{"compound": "MgMnO3 ilmenite", "system": "element: Mn", "method": "r²SCAN+U (U by linear response)", "E_g (r2SCAN+U, own U, V = 0) [eV]": 2.63}